At the r²SCAN+rVV10//rev-vdW-DF2 level, CH2NH adspecies on the Si termination of tetragonal MoSi2(112) (remark: the same calculation in rev-vdW-DF2 missed its lab check) shows an adsorption energy (negative values indicate binding) of -1.97 eV and an E_f [CH4(g)/NH3(g)/H2(g) reference] of 0.71 eV. According to RPBE on rescaled PBEsol geometries, a kink on the close-packed B-type step (triangular microfacet) on the (111) surface of rhodium in Fm-3m (non-reconstructed (9 11 5) vicinal model, 6.7 Å between kinks, 7.7 Å terraces) (remark: the same calculation in r2SCAN+rVV10 missed its lab check) has a kink creation energy of 238 meV, a mean thermal kink spacing x_0 (independent-kink estimate, 25 °C) of 1400 nm, a mean thermal kink spacing x_0 (independent-kink estimate, 200 °C) of 46 nm and a mean thermal kink spacing x_0 (independent-kink estimate, 400 °C) of 8.4 nm. According to PBE0-D4//rev-vdW-DF2, the SiI4 crystal (molecular crystal, space group Pa-3, 8 formula units per primitive cell) (remark: the same calculation in rev-vdW-DF2 missed its lab check on differences between like compounds; melting and decomposition are ignored) has a log10 of the vapor pressure in Pa at 25 °C of -2.6, a log10 of the vapor pressure in Pa at 50 °C of -1.4, a log10 of the vapor pressure in Pa at 100 °C of 0.6, a log10 of the vapor pressure in Pa at 150 °C of 2.1 and a sublimation temperature at 1 Torr vapor pressure of 424 K. At the DFT (r2SCAN) level, a W interstitial defect in anatase titanium dioxide (remark: the spin is unsure; a lower state may be missing) shows a number of singly occupied orbitals in the +6 charge state of 0.0, a number of singly occupied orbitals in the +5 charge state of 1, a number of singly occupied orbitals in the +4 charge state of 0.0, a number of singly occupied orbitals in the +2 charge state of 0.0 and a W site-projected magnetic moment inside the PAW augmentation sphere, defect charge +5 of 0.55 Bohr magnetons.